formula	symmetry	case	method	remark	formation energy E_f [eV]
Lu2Ge2O7	C2/m, #12	neutral vacant Ge site (Va_Ge), supercell size: 33 atoms, reference: pure elements	BLYP	doubtful: it includes the strain energy of another functional's geometry	10.20
Zr5Hf2C3N4	Cm, #8	neutral vacant Zr site (Va_Zr) (site 1 of 5), supercell size: 42 atoms, reference: pure elements	PET-MAD-S 1.6 (machine-learned potential)	-	7.91
SnCuAu4Mg2	R-3m, #166	neutral vacant Au site (Va_Au) (14-fold site), supercell size: 32 atoms, reference: pure elements	DFT (r2SCAN)	-	0.17
Pd2LaMg10	P-1, #2	neutral vacant Mg site (Va_Mg) (10-fold site), supercell size: 26 atoms, reference: pure elements	hybrid DFT (HSE06)	doubtful: it includes the strain energy of another functional's geometry	0.89
AgAu3Pd3	P6_3/m, #176	neutral Ag antisite on the Pd site (Ag_Pd), supercell size: 28 atoms, reference: pure elements	hybrid DFT (HSE06)	doubtful: it includes the strain energy of another functional's geometry	-0.09
LiInRh4O8	F-43m	neutral F interstitial, 28-atom cell, from the pure elements	SevenNet-0 (machine-learned potential)	-	-1.36
CaRu2BGe2	P4/mmm	neutral Ca-on-Ru antisite, 24-atom cell, from the pure elements	hybrid DFT (HSE06)	doubtful: it includes the strain energy of another functional's geometry	3.46
AlY3N	Cmcm, #63	neutral vacant Y site (Va_Y) (15-fold site), supercell size: 30 atoms, reference: pure elements	MS-PBEl	doubtful: it includes the strain energy of another functional's geometry	2.72
WMoS3Se	-	neutral S vacancy (site 3 of 3) in a sheet, 36-atom cell, from the pure elements	r2SCAN+SOC	doubtful: it includes the strain energy of another functional's geometry	3.10
Pt2Mg	I4_1/amd, #141	neutral Mg antisite on the Pt site (Mg_Pt) (next to 4 Mg and 8 Pt), 24-site supercell, μ_Mg at the Mg-rich limit	DFT-PBEsol	-	-1.53
AlGaBN3	Cc, #9	neutral vacant Al site (Va_Al), supercell size: 36 atoms, reference: pure elements	DFT (r2SCAN)	-	8.10
Al4Ga3Ba2Ge	P-4m2, #115	neutral vacant Ga site (Va_Ga) (4-fold site), supercell size: 40 atoms, reference: pure elements	hybrid DFT (HSE06)	doubtful: it includes the strain energy of another functional's geometry	1.20
ordered In0.75Al0.25As0.75Sb0.25	Pm, #6	neutral As antisite on the Al site (As_Al), supercell size: 32 atoms, reference: pure elements	MACE-MPA-0 (machine-learned potential)	-	1.50
SnSi11	P31m, #157	neutral Cu in an interstitial position (Cu_i), 36-site supercell, μ_Sn at the Sn-rich limit	DFT (LDA)	doubtful: it includes the strain energy of another functional's geometry	1.14
AlZn3Y4	Pmmm, #47	neutral vacant Y site (Va_Y) (next to 2 Al and 6 Zn), supercell size: 32 atoms, reference: pure elements	DFT (r2SCAN)	doubtful: the cell, or its vacuum, may be too small for this result	1.71
SnGe12Si3	Pm	neutral Ge-on-Si antisite (site 3 of 3), 32-atom cell, from the pure elements	optB88-vdW	-	-0.12